unsupported 4-cation-layer (010) slab cleaved from ferroelectric o-ZrO2 (Pca21), bare slab, polar direction along c / HSE06 on r2SCAN+rVV10 geometries (remark: not checked against measurements; it may have no barrier to the lower form; only metastable) / surface energy γ (mean of both faces): 1.7 J m-2 / excess energy over the monoclinic bulk crystal (space group P21/c): 784.4 meV per cation / abs. face-to-face vacuum-level offset: 0.00 eV